HSEsol predicts that MgAg2SiSe2S2 (Pc, no. 7) has a calculated bandgap energy of 2.3 eV.

HSE06 gives MoPt3Al2 (P4/mmm, no. 123) a calculated bandgap energy of 0.0 eV.